{"compound": "Rh1 Zn3", "space_group": "Pmmn", "method": "DFT-r2SCAN", "mean Bader basin volume (Rh) [Å³]": 17.6, "mean Bader basin volume (Zn) [Å³]": 12.1}
{"compound": "CeAg2ZnF8", "space_group": "P-1", "method": "DFT-r2SCAN", "mean Bader basin volume (Ag) [Å³]": 19.0, "mean Bader basin volume (Ce) [Å³]": 14.9, "mean Bader basin volume (Zn) [Å³]": 10.6, "mean Bader basin volume (F) [Å³]": 13.5}